DFT (LDA) predicts that a P substitutional on C (PC) in Si₃C in P4̄m2 (1 out of 8) has a density of states within about 0.4 eV of the Fermi energy of 0.104 states/eV per atom. MS2 predicts that CsCl-type CoGa (110) (6.1 Å thick film) has a density of states within about 0.2 eV of the Fermi energy of 0.755 states/eV per atom. PET-OMat-S (machine-learned potential) gives a neutral vacant Co site (VCo) in B2 CoFe in Pm3̄m (32-atom supercell, Co-rich conditions) an E_f of 1.62 eV. PBEsol+D3(BJ) gives In₂Ga₂Se₃Te in Pm (remark: doubtful: the gap is so narrow that the bands may be inverted) a conduction-band effective mass of 0.06 m₀.